formula  case  method  result
CHCHCHCHCHCHCCH_ads on copper (111)  -  rev-vdW-DF2  q<sub>ads</sub> (Bader) -1.15 e; adsorbate-induced work function change, one adsorbate per 0.9 nm² -1.03 eV; highest harmonic vibrational frequency of the adsorbate 3063 cm-1
Cp adsorbed on Ir(211)  -  rev-vdW-DF2  q<sub>ads</sub> (Bader) -0.13 e; adsorbate-induced work function change, one adsorbate per 1.09 nm² -0.81 eV; highest harmonic vibrational frequency of the adsorbate 3109 cm-1
O<sub>2</sub> on bare low-quartz SiO<sub>2</sub>(0001) with siloxane bridges  non-dissociative adsorption, θ = 0.70 nm⁻²  r2SCAN+rVV10  adsorbate net charge from Bader analysis 0.00 e; vacuum level shift ΔE<sub>vac</sub> due to adsorption 0.01 eV; unsigned net spin moment of the adsorbate by Hirshfeld population analysis 1.99 μ_B
atomic H adsorbed on Ni/Si-terminated NiSi(111) precovered with 1.9 acac per nm²  1.54 nm² cell, acac: acetylacetonate  rev-vdW-DF2  q<sub>ads</sub> (Bader) -0.64 e; work function change upon adsorption, ΔΦ 0.00 eV; highest harmonic vibrational frequency of the adsorbate 2006 cm-1